Simulation summary

* Al8SbAs7 (space group No. 216), Cr atom occupying an Al lattice site (Cr_Al), ordered alloy, 16e, local environment 3As+1Sb, average bond 2.49 Å: r2SCAN minimum Cr–As interatomic distance in charge state +1 2.43 Å, chromium displacement from the lattice site in the +1 charge state 0.10 Å, minimum Cr–As interatomic distance in charge state 0 2.46 Å, chromium displacement from the lattice site in the 0 charge state 0.19 Å, minimum Cr–As interatomic distance in charge state -1 2.48 Å, chromium displacement from the lattice site in the -1 charge state 0.19 Å